{"compound": "initially bare Si(100), with buckled dimers (p(2×2)), then modified (added HBr: 0.8 per nm²)", "system": "recoil ejection of Br from the surface, kick along the outward normal to the Br atom, which has 1 Br-Si bond to the surface and is outermost, 1.18 nm² cell at 0 K, one trajectory after a recoil of 4.988 eV", "method": "r²SCAN molecular dynamics", "force pulling the Br atom back toward the surface at 16.19 fs [eV/Å]": 2.18, "force pulling the Br atom back toward the surface at 33.79 fs [eV/Å]": 2.11, "force pulling the Br atom back toward the surface at 53.59 fs [eV/Å]": 1.78, "force pulling the Br atom back toward the surface at 77.79 fs [eV/Å]": 1.25, "force pulling the Br atom back toward the surface at 106.39 fs [eV/Å]": 0.56, "force pulling the Br atom back toward the surface at 141.59 fs [eV/Å]": 0.29}